* MnP-type WP [Pnma, no. 62]: DFT-PBEsol density of electronic states g(E) within roughly 0.2 eV on either side of the Fermi level 0.402 states/eV per atom
* tetragonal Zr₂TiNi [P4/mmm, no. 123]: SOGGA density of electronic states g(E) within roughly 0.2 eV on either side of the Fermi level 0.993 states/eV per atom, ⟨v_F⟩ 2.836 10⁵ m/s
* VWS2Te2 [P3m1]: r2SCAN+rVV10 density of electronic states g(E) within roughly 0.2 eV on either side of the Fermi level 0.174 states/eV per atom, spin polarization P close to the Fermi level 17.77 %, maximum local spin moment 1.022 Bohr magnetons
* cubic Pd₆InSn [Fm-3m, no. 225]: DFT-PBEsol density of electronic states g(E) within roughly 0.2 eV on either side of the Fermi level 0.632 states/eV per atom, G_Hill 53.25 GPa, isotropic Young's modulus in the Voigt–Reuss–Hill (VRH) scheme 145.2 GPa, elastic constant C11 215.3 GPa, elastic constant C12 157.0 GPa, elastic constant C44 79.68 GPa
* Au6Pd [P4/mmm]: SOGGA density of electronic states g(E) within roughly 0.2 eV on either side of the Fermi level 0.315 states/eV per atom
* tetragonal HfIr [P4/mmm, no. 123]: hybrid DFT (HSE06) density of electronic states g(E) within roughly 0.2 eV on either side of the Fermi level 0.550 states/eV per atom, ⟨v_F⟩ 5.995 10⁵ m/s
* γ''-NbNi₃, +2% [001] uniaxial strain, lateral dimensions fixed: DFT-PBEsol density of electronic states g(E) within roughly 0.2 eV on either side of the Fermi level 0.424 states/eV per atom, ⟨v_F⟩ 3.976 10⁵ m/s, strain energy E_s 4.927 meV atom⁻¹, uniaxial stress (+ tensile, − compressive) 6.512 GPa
* tetragonal HfPt₂Au [I4/mmm, no. 139], +1% (001) biaxial strain: HISS+SOC density of electronic states g(E) within roughly 0.2 eV on either side of the Fermi level 0.231 states/eV per atom, ⟨v_F⟩ 8.362 10⁵ m/s, strain energy E_s 3.057 meV atom⁻¹, ⟨σ_∥⟩ (tension positive) 2.757 GPa
* Mo3N [P6322]: DFT-PBEsol density of electronic states g(E) within roughly 0.2 eV on either side of the Fermi level 0.676 states/eV per atom
* PdPtGeSi [Pmc21], on the lattice of CoPtGeSi: DFT (LDA) density of electronic states g(E) within roughly 0.2 eV on either side of the Fermi level 0.231 states/eV per atom
* famatinite Cu₃SbS₄ [I-42m, no. 121]: rev-vdW-DF2 density of electronic states g(E) within roughly 0.2 eV on either side of the Fermi level 0.198 states/eV per atom
* orthorhombic Ti₃Ru₄Pt [Pmmm, no. 47]: DFT (r2SCAN) density of electronic states g(E) within roughly 0.2 eV on either side of the Fermi level 0.595 states/eV per atom
* trigonal CuAsSe [P-3m1, no. 164]: hybrid DFT (HSE06) density of electronic states g(E) within roughly 0.2 eV on either side of the Fermi level 0.222 states/eV per atom
* tetragonal Zr₃Au₂In [P4/mmm, no. 123]: DFT (LDA) density of electronic states g(E) within roughly 0.2 eV on either side of the Fermi level 0.832 states/eV per atom
* tetragonal CaPbO₂S [P4mm, no. 99]: AM05 density of electronic states g(E) within roughly 0.2 eV on either side of the Fermi level 0.193 states/eV per atom
* tetragonal WVIr₂ [P4/mmm, no. 123]: DFT-PBEsol density of electronic states g(E) within roughly 0.2 eV on either side of the Fermi level 0.827 states/eV per atom, ⟨v_F⟩ 4.645 10⁵ m/s, G_Hill 166.2 GPa, isotropic Young's modulus in the Voigt–Reuss–Hill (VRH) scheme 426.4 GPa, elastic constant C11 640.5 GPa, elastic constant C12 102.1 GPa